formula; symmetry; case; functional; remark; result
neutral complex [Hg(NO₃)₂(H₂O)₄] in water; -; "distorted octahedral, singlet, ligand bound by 2 O; ligand, in any protonation state: nitrate"; B3LYP-D4/C-PCM with no outer waters; -; largest harmonic wavenumber 3794 cm^-1
wurtzite AlN; P6₃mc; Mg_Al–B_Al complex, charge -1, C1 symmetry, atom: the defect's B, with 4 N as neighbours; r2SCAN; -; "largest principal self-force constant with all other atoms frozen 19.5 eV/Å²; middle eigenvalue of the on-site force-constant matrix with all other atoms held fixed 14.2 eV/Å²; self-force constant along the softest principal axis with the rest of the lattice frozen 12.8 eV/Å²"
interstitial hydrogen near the interface between amorphous La₂O₃ and the underlying amorphous SiO₂; -; z = 4.0 Å into a-La₂O₃ (z = 0 at interface 1), nearest bonded atoms 1 O at q = +2 and 2 La at q = -1; HISS; "one site in one model; shallow levels aren't counted; its depth differs with its charge"; "stable charge state q at EF = EV (amorphous La₂O₃) 2 e; most stable charge state when EF lies at the CBM of a-La₂O₃ -1 e"
second TS in the oxidation of the Ge-Si linkage of the GeH(OH)₂-SiH₃ SiGe cluster by H₂O₂ in aqueous solution; -; "3 further explicit waters, etchant at 1 mol/L, multistep oxidation; at this point: Ge-Si breaks"; B3LYP-D4/C-PCM; -; "Ge(central)–Si(leaving) bond length 2.811 angstrom; magnitude of the imaginary frequency ν‡ 70 cm^-1"
Mg on Ti's site in amorphous Ti47N33O20; -; mean over sites; r2SCAN; "not checked against measurements; a learned potential made the glass; some hops end in hardly any well; sites were chosen for an easy hop of the host's atom"; hopping barrier to a neighbouring vacant Ti site 0.24 eV
missing O atom near the interface of amorphous Al₂O₃ with amorphous SiO₂; -; 1.2 Å into the a-Al₂O₃ from interface 1; r2SCAN; "one site in one model; shallow levels aren't counted; the defect moves or rebonds away from this site; includes a wider rearrangement of the stack; a lower structure may be missing"; most stable charge state when EF lies at the CBM of a-Al₂O₃ -2 e
zircon-type ZrSiO₄; -; Hᵢ–Hᵢ complex, charge 0, C2 symmetry, atom: the other of the defect's two H, with 1 H and 1 Zr as neighbours; r2SCAN; -; angle between the adjacent H–H and H–Zr bonds 80 degrees
rutile SnO2; P42/mnm; Re on Sn's site, net spin 1 μB at charge +2 and 2 μB at charge +1; HISS; such values missed their lab check; "0 K emission peak width (FWHM) for capture of a CBM electron by the +2 charge state 0.54 eV; 0 K emission peak width (FWHM) for capture of a VBM hole by the +1 charge state 0.56 eV"
Pt(NH₂)₃F₃ + NH₃ → Pt(NH₂)₄F₂ + HF (gas-phase protonolysis); -; -; transition-state theory with Eckart tunneling on r2SCAN-D4//ωB97X-D3(BJ); "the same calculation in ωB97M-V missed its lab check on rates; spin-contaminated; part of the path wasn't followed, so the barrier may be higher"; "log10(k∞/cm³ molecule⁻¹ s⁻¹) at 100 °C -22.4; log10(k∞/cm³ molecule⁻¹ s⁻¹) at 200 °C -20.8; log10(k∞/cm³ molecule⁻¹ s⁻¹) at 300 °C -19.7; log10(k∞/cm³ molecule⁻¹ s⁻¹) at 400 °C -19.0"
α-Al₂O₃; -; Zn_Al–Ga_Al complex, charge +1, spin 1, about C1 symmetry, nucleus: Zn with 6 O at 1.92 to 2.23 Å, part of the defect, 2.23 Å from the atom with the most spin; PBEsol on HSE06 geometries; HSE06, which gave the structure, may spread the hole too far; "⁶⁷Zn electric quadrupole coupling e²qQ/h -8.00 MHz; N↑ − N↓ in the atom's Voronoi cell 0.192 electrons"
clean Mo(110); -; "band of the C-O stretch of O bonded to C and two Mo (the 3rd highest in wavenumber of 3 such; one mode per cell) at the reacting site after the step Ru(dmbd)(CO)3 → Ru(dmbd)(CO)2* + CO* (dmbd = 2,3-dimethylbutadiene), cell covering 1.1 square nanometres"; rev-vdW-DF2; "not checked against measurements; the product may have lower forms"; infrared intensity per cell for polarization perpendicular to the surface 2.9 km/mol
slab model of the tetragonal HfO₂ (001) surface (P42/nmc, free-standing, 4 cation layers); -; planes indexed in a 3.6 Å × 3.6 Å × 5.2 Å cell, no surface passivation, after in-plane cell relaxation, using pre-relaxation areas; r2SCAN+rVV10; "not checked against measurements; the film left that phase as it relaxed, and what it became depends on the search; the k-mesh can miss a band edge"; electron affinity averaged over both surfaces 3.34 eV
InGaZnO4; P2/m; Sn on Ga's site next to a vacancy of Ga, with its cations ordered, net spin 1 μB at charge -1 and 0 μB at charge -2; HISS; "one charge is never the lowest (negative U); such values missed their lab check"; "0 K emission peak width (FWHM) for capture of a CBM electron by the -1 charge state 0.52 eV; 0 K emission peak width (FWHM) for capture of a VBM hole by the -2 charge state 0.42 eV"
reaction Hf(cyclo[C(CH2)CHCHCHCH])(MeCp)* → Hf(MeCp)* + cyclo[C(CH2)CHCHCHCH]* on Si-terminated HfSi(210) (axes b < c < a); -; -; harmonic transition-state theory on optB88-vdW//rev-vdW-DF2; the same calculation in rev-vdW-DF2 missed its lab check on barriers; log₁₀(k_−1/s⁻¹), reverse step, per site with θ = 1 for each reacting adsorbate, T = 300 °C 9.1
(101) surface of α-cristobalite SiO₂ with a single-silanol density of 4.9 nm⁻²; -; "etch step (*NH)2(*O)SiF + H(g) → (*NH)2SiHF + *O• (H• breaking the Si-O back bond, from the Si side; NH in place of two of the site's O neighbours), computational cell spanning 1.63 nm² in the surface plane"; RPBE//r2SCAN+rVV10; "r2SCAN+rVV10 missed its lab check on barriers; a lower path may exist; semilocal DFT tends to lower or remove radicals' barriers; the saddle may be that of another motion"; "energy barrier from the adsorbed reactants to the transition state 1.87 eV; energy of the transition state with respect to the infinitely separated reactants 1.92 eV; reverse barrier (from the adsorbed state) 1.27 eV; Ea,overall (largest value of later-state energy minus earlier-state energy) 1.92 eV"
In₂O₃ in the amorphous state; -; "O atom (bonded to 4 In; 3.20 Å from the defect) at an O vacancy (charge +2; the missing O was bonded to 4 In; nearest metals In at 2.4 Å, In at 2.4 Å, In at 2.4 Å, In at 2.5 Å and In at 3.1 Å)"; r2SCAN; "not checked against measurements; a learned potential made the glass; without the cell's charged background, about 0.2 eV higher per unit of positive charge; with the core hole its sign may differ"; "initial-state contribution to the O 1s binding energy shift from the average over O atoms in the defect-free film 0.11 eV; initial-state oxygen 1s core-electron binding energy minus that of the same atom without the defect 0.30 eV"